Calculated properties

compound; symmetry; theory; result
AlCo2Ga; Fm-3m; PBEsol; "DOS within ~0.2 eV of EF 0.585 states/eV per atom; average electron speed at the Fermi level 2.779 10⁵ m/s"
V5Ni; P2/m; BEEF-vdW; DOS within ~0.4 eV of EF 1.331 states/eV per atom